Computed values

At the PBE+D3(BJ) level, O2 Si1 in I4₁/amd (9 GPa) (remark: doubtful: it includes the strain energy of another functional's geometry) shows an enthalpy relative to the P3121 phase of -10.06 meV atom⁻¹.